Formula, Symmetry, Case, Method, Remark, Result
the reaction Al(C2H5)2* → Al(C2H5)* + C2H5* on Al/Sc-terminated Al3Sc(111), -, -, r2SCAN+rVV10//rev-vdW-DF2, this method puts whole depositions too far uphill, reaction energy (each species adsorbed separately) -0.10 eV
amorphous SiO2 with 4.1 OH per nm², -, "reaction O-H* + Ru(acac)3 → O-Ru(acac)2* + Hacac (Ru(acac)3 = tris(acetylacetonato)ruthenium) at a full inhibitor layer of bis(dimethylamino)dimethylsilane (bound by SiMe2(NMe2)2 + H* → SiC4H12N* + C2H7N; 2.1 per nm²), less one molecule per cell,, 1.45 nm² cell", optB88-vdW//r2SCAN+rVV10, not checked against measurements; one patch of a glass that a learned potential made; the reference layer relaxed to a lower form; the slab has a lower form, transition-state energy (relative to the separated reactants) -0.43 eV; activation barrier (from the adsorbed state) 1.27 eV; reaction energy (from the separated reactants to the adsorbed products) -0.92 eV; reaction energy (from the separated reactants to the separated products) 0.35 eV
wurtzite AlN with Ga on 16.7% of the cation sites, -, "stress-free, one quasi-random Al40Ga8N48 cell", r2SCAN+rVV10, this method missed its lab check, electromechanical coupling kt² 5.2 %
CuNbTe2, P21/m, "r2SCAN structure, axes b < a < c", LAK, -, "product ρλ of resistivity and mean free path (constant mean free path, from the conductivity's mean over directions) 41.9 ×10⁻¹⁶ Ω m²"